Computed values

According to HSE06 hybrid DFT, a (001) slab of marrite (PbAgAsS3) (film 3.6 angstroms in thickness) has a mean distance to the nearest neighbour of 2.391 Å, a distance between the film's outermost nuclei of 2.046 Å and a shortest distance between two atoms of 2.271 Å. According to r2SCAN meta-GGA, the CuAg2Co(11-20) surface [R3m, no. 160] (film 5.4 angstroms in thickness) has a mean distance to the nearest neighbour of 2.498 Å, a distance between the film's outermost nuclei of 4.330 Å and a shortest distance between two atoms of 2.247 Å. At the r2SCAN meta-GGA level, the Ga5CuPd6(001) surface [P2/m, no. 10] (film 12.3 angstroms in thickness) shows a mean distance to the nearest neighbour of 2.580 Å, a distance between the film's outermost nuclei of 10.84 Å and a shortest distance between two atoms of 2.543 Å. At the r2SCAN meta-GGA level, the Zn4Ni5Cr(110) surface [P4/mmm, no. 123] (film 7.3 angstroms in thickness) shows a mean distance to the nearest neighbour of 2.419 Å, a distance between the film's outermost nuclei of 5.816 Å and a shortest distance between two atoms of 2.309 Å. According to r2SCAN meta-GGA, the SnCu2S2Se(110) surface [Cmc21, no. 36] (film 5.8 angstroms in thickness) has a mean distance to the nearest neighbour of 2.296 Å, a distance between the film's outermost nuclei of 4.217 Å and a shortest distance between two atoms of 2.235 Å. At the HSE06 hybrid DFT level, the Zn2CdS3(11-20) surface [R3m, no. 160] (film 5.8 angstroms in thickness) shows a mean distance to the nearest neighbour of 2.319 Å, a distance between the film's outermost nuclei of 4.455 Å and a shortest distance between two atoms of 2.249 Å. At the r2SCAN meta-GGA level, the PdScSi(001) surface [Pnma, no. 62] (film 7.5 angstroms in thickness) shows a mean distance to the nearest neighbour of 2.542 Å, a distance between the film's outermost nuclei of 6.122 Å and a shortest distance between two atoms of 2.422 Å. At the r2SCAN meta-GGA level, the YCa3(100) surface [P4/nmm, no. 129] (film 9.4 angstroms in thickness) shows a mean distance to the nearest neighbour of 3.676 Å, a distance between the film's outermost nuclei of 7.913 Å and a shortest distance between two atoms of 3.361 Å. According to GGA-PBEsol, the AlCo2Mn(110) surface [Fm-3m, no. 225] (film 9.9 angstroms in thickness) has a mean distance to the nearest neighbour of 2.400 Å, a distance between the film's outermost nuclei of 8.138 Å and a shortest distance between two atoms of 2.341 Å. According to GGA-PBEsol, a (110) thin film of BiFr3 (approx. thickness 10 Å, Na instead of the outermost Fr) has a mean distance to the nearest neighbour of 3.712 Å, a height between the outermost atoms of 6.889 Å and a distance from a replaced site to the nearest atom of the rest of the film of 3.690 Å. According to r2SCAN meta-GGA, the FeMnLaSi2(100) surface [I-4m2, no. 119] (film 5.9 angstroms in thickness) has a mean distance to the nearest neighbour of 2.506 Å, a distance between the film's outermost nuclei of 4.142 Å and a shortest distance between two atoms of 2.333 Å. At the r2SCAN meta-GGA level, the GaSc3(0001) surface [P63/mmc, no. 194] (film 9.8 angstroms in thickness) shows a mean distance to the nearest neighbour of 2.970 Å, a distance between the film's outermost nuclei of 7.613 Å and a shortest distance between two atoms of 2.880 Å. According to r2SCAN meta-GGA, the (10-10) surface of Mg2Ni3As [P63/mmc] (8.6 Å film) has a mean distance to the nearest neighbour of 2.444 Å, a distance between the film's outermost nuclei of 7.259 Å and a shortest distance between two atoms of 2.260 Å. At the r2SCAN meta-GGA level, the (10-10) surface of W3Mo3Al2 [R32] (8.1 Å film) shows a mean distance to the nearest neighbour of 2.528 Å, a distance between the film's outermost nuclei of 6.584 Å and a shortest distance between two atoms of 2.436 Å. According to GGA-PBEsol, the BiAgSr(11-20) surface [P63mc, no. 186] (film 4.9 angstroms in thickness) has a mean distance to the nearest neighbour of 2.907 Å, a distance between the film's outermost nuclei of 2.625 Å and a shortest distance between two atoms of 2.887 Å. At the r2SCAN meta-GGA level, the SnZr2(101) surface [I4/mmm, no. 139] (film 13.8 angstroms in thickness) shows a mean distance to the nearest neighbour of 2.995 Å, a distance between the film's outermost nuclei of 11.97 Å and a shortest distance between two atoms of 2.897 Å.